When a Mo atom (in F4Mo; bonded to 4 F, and to Co of the surface) of reacted MoF6 (split into F4Mo (on Co and Si) and 2 × F (on Si)) on bare CoSi2(111), ending in a Si-Co-Si trilayer (coverage 0.91 per nm²) is calculated with r²SCAN+rVV10 (remark: other products may be lower), the shortest Mo–F bond length is 1.84 Å, the distance from Mo to its farthest bonded F neighbor is 2.19 Å, the adsorbate–substrate bond distance d(Mo–Co) is 2.23 Å and the height relative to the topmost heavy atom of the surface before adsorption is 2.0 Å. We ran r²SCAN+rVV10 on a Mo atom (in F5Mo; bonded to 5 F, and to Co of the surface) of the adsorbed product of the step MoF6 → MoF5* + F* on clean (0001) surface of cobalt (at a coverage of 1.19/nm²) (remark: the product may have lower forms) and found that its shortest Mo–F bond length is 1.86 Å, its distance from Mo to its farthest bonded F neighbor is 2.12 Å, its adsorbate–substrate bond distance d(Mo–Co) is 2.39 Å and its height relative to the topmost heavy atom of the surface before adsorption is 2.1 Å. When a Mo atom (bonded to 6 F) of intact adsorbed MoF6 on am-Al2O3 with a surface F concentration of 7.2 at./nm² (at a coverage of 0.90/nm²) is calculated with r²SCAN+rVV10 (remark: one small patch, and a learned potential made the glass; the surface is metastable, as it has a lower form; at best metastable, as a reacted form is lower), the shortest Mo–F bond length is 1.80 Å, the distance from Mo to its farthest bonded F neighbor is 1.95 Å and the height relative to the topmost heavy atom of the surface before adsorption is 1.5 Å. When a Mo atom (bonded to 6 F, and to O of the surface) of intact adsorbed MoF6 on clean monoclinic HfO2(-111) slab (at a coverage of 0.76/nm²) is calculated with r²SCAN+rVV10 (remark: at best metastable, as a reacted form is lower), the shortest Mo–F bond length is 1.81 Å, the distance from Mo to its farthest bonded F neighbor is 2.11 Å, the adsorbate–substrate bond distance d(Mo–O) is 1.84 Å and the height relative to the topmost heavy atom of the surface before adsorption is 1.5 Å. When a Mo atom (in F5Mo; bonded to 5 F, and to O of the surface) of reacted MoF6 (split into F5MoO (with O from the slab, on Ti) and F (on Ti)) on hydroxylated anatase TiO2(001), with 4.7 terminal OH per nm² (coverage 0.78 per nm²) is calculated with r²SCAN+rVV10 (remark: the real surface's full reconstruction is left out; other products may be lower), the shortest Mo–F bond length is 1.83 Å, the distance from Mo to its farthest bonded F neighbor is 2.21 Å, the adsorbate–substrate bond distance d(Mo–O) is 1.65 Å and the height relative to the topmost heavy atom of the surface before adsorption is 1.8 Å.